DFT results

When AlZnAsTe (R3m) is calculated with HSE06, the theoretical band gap is 1.9 eV.